Calculated properties

Crystal	Symmetry	Theory	Result
tetragonal Cd2OTe	I-42d, no. 122	r2SCAN	magnetic moment per atom 0.0 Bohr magnetons per atom
trigonal Mg3Cr2S6	P-31c, no. 163	r2SCAN	calculated density 3.15 g/cm³; cohesive energy E_c 4.05 eV per atom
TaB	Cmcm	r2SCAN	magnetic moment per atom 0.0 Bohr magnetons per atom
Ti10Al3Sb3	Fmm2	r2SCAN	calculated density 5.47 g/cm³; formation energy with respect to competing phases 12 meV/atom; cohesive energy E_c 4.58 eV per atom; total density of states (TDOS) at E_F 0.65 per eV per atom